Calculated properties

MgZnAl2As2Te2 (space group P-421m), (100) surface / r2SCAN / surface energy σ 0.6 J/m2
Re2C (space group P63/mmc), (20-21) surface / r2SCAN / surface energy σ 3.9 J/m2
Mo5Ga intermetallic (space group No. 164), (12-32) surface / r2SCAN / surface energy σ 2.8 J/m2
titanium tantalum oxide Ti2TaO6 (space group No. 12), (111) surface / r2SCAN+U / surface energy σ 1.1 J/m2